clean Ir(111) surface, surface Ir atom (bonded to 9 Ir, and to Cl of the adsorbate; 0.1 Å above the adsorbate-free surface's top heavy atom; one of 2 alike) beside intact adsorbed InCl3, θ = 0.98 nm⁻² | r²SCAN+rVV10 (remark: at best metastable, as a reacted form is lower) | lower end of the Ir–Ir bond-length range: 2.69 Å | longest Ir–Ir bond length: 2.78 Å | Ir(surface)-Cl(adsorbate) bond distance: 2.41 Å